zincblende zinc sulphide (F-43m, #216), +1% uniaxial strain along [111] by MACE-MPA-0 (machine-learned potential) => E_strain 0.723 meV/atom, uniaxial stress σ (positive in tension) 1.142 GPa